DFT results

acetylacetone (enol) adsorbed on bare Si(100), with buckled dimers (p(2×2)), molecularly adsorbed at 0.85 per nm² by ωB97M-V//r2SCAN+rVV10 (remark: the same calculation in r2SCAN+rVV10 missed its lab check; at best metastable, as a reacted form is lower in r2SCAN+rVV10) -> binding energy to the surface (negative if bound) -2.89 eV
CoCp(CO)2 adsorbed on a free monolayer of MoS2, molecularly adsorbed at 0.72 per nm² by ωB97M-V//r2SCAN+rVV10 (remark: not checked against measurements) -> binding energy to the surface (negative if bound) -0.61 eV
In(NMe2)3 adsorbed on hydroxylated bixbyite In2O3(111), with 3.4 bridging OH per nm², molecularly adsorbed at 0.56 per nm² by ωB97M-V//r2SCAN+rVV10 (remark: not checked against measurements; counts from the monomer, though the vapour can be largely dimers; at best metastable, as a reacted form is lower in r2SCAN+rVV10; a bond of the surface opens) -> binding energy to the surface (negative if bound) -3.22 eV
NH2 adsorbed on bare In0.5Ga0.5As(110), coverage 0.69 per nm², intact by RPBE-D3//r2SCAN+rVV10 (remark: the same calculation in r2SCAN+rVV10 missed its lab check; the alloy is an ordered stand-in) -> binding energy to the surface (negative if bound) -1.68 eV